Simulation summary

tetragonal lanthanum fluoride selenide | rev-vdW-DF2 | ΔE_f: -3.08 eV per atom
MgHg3S4 [I-42m] | PBEsol | ΔE_f: -0.48 eV per atom
NbBS [R-3m] | r2SCAN+D3(BJ) | ΔE_f: -1.10 eV per atom
VMo3 [Fm-3m] | r²SCAN | ΔE_f: -0.11 eV per atom
Rb2NbO3F [I4mm] | SevenNet-0 (machine-learned potential) | ΔE_f: -2.50 eV per atom
NiC2N2S2 [P-1] | LDA (remark: doubtful: it includes the strain energy of another functional's geometry) | ΔE_f: 0.19 eV per atom; vs experiment: NiC2N2S2 (C2/m): formation enthalpy 22.8 kcal/mol, or 0.141 eV/atom (298 K)
K3ZnF6 [P-1] | r²SCAN | ΔE_f: -2.60 eV per atom
Ba2Mg2Sb2O [P63/mmc] | r²SCAN | ΔE_f: -1.61 eV per atom
PtNb2S4Se2 [C2/m] | HSE06+D3(BJ) | ΔE_f: -0.98 eV per atom
Hf3TiCN3 [Pmmm] | r²SCAN | ΔE_f: -1.80 eV per atom
Bi2S3 (bismuth sulfide) [C2/m] | rVV10 (remark: doubtful: it relaxed to a cell whose proportions differ from the given one's by over 8%) | ΔE_f: -0.49 eV per atom; vs experiment: Bi2S3 (Pnma): formation enthalpy -143 kJ/mol, or -0.296 eV/atom (298 K)
chalcopyrite copper gallium telluride | PET-OMAD-S (machine-learned potential) | ΔE_f: -0.22 eV per atom; vs experiment: formation enthalpy -168.2 kJ/mol
Pt3AuAl8 [Pm-3m] | r²SCAN | ΔE_f: -0.86 eV per atom
KLu2NbO6 [C2/m] | SevenNet-l3i5 (machine-learned potential) | ΔE_f: -3.02 eV per atom
ZrFe5O3 [P31m] | HSE06 | ΔE_f: -1.05 eV per atom
HfTiSn2C4 [P3m1] | RPA@r2SCAN | ΔE_f: 0.24 eV per atom